Ag1 Sb1 Sn2 [R-3m], under biaxial strain of -1.5% in the (0001) plane; GGA-PBEsol; electronic DOS in a window of about ±0.2 eV centered on the Fermi energy: 0.432 states/eV per atom; avg. Fermi velocity v_F: 9.530 10⁵ m/s; strain energy: 1.337 meV/atom; average in-plane stress (σ_xx + σ_yy)/2 (tensile > 0): -0.528 GPa
Fe1 Ni2 [P-3m1]; LDA (VWN); electronic DOS in a window of about ±0.2 eV centered on the Fermi energy: 0.999 states/eV per atom; avg. Fermi velocity v_F: 3.200 10⁵ m/s; spin polarization near the Fermi level: -40.24 %; largest single-site spin moment (m_max): 2.281 μB